Within optB86b-vdW, TaZrS₃Te [P3m1] is found to have a formation energy of -1.15 eV per atom.

Within optB88-vdW, CaTlN [P4/nmm] is found to have a formation energy of -0.68 eV per atom.